Computed values

TaIrSi (space group P2_1/m, no. 11), bismuth-on-silicon substitution (next to 5 Ir and 4 Ta), site fraction 1/12 by hybrid DFT (HSE06) → density of states within about 0.4 eV of the Fermi level 0.245 states/eV per atom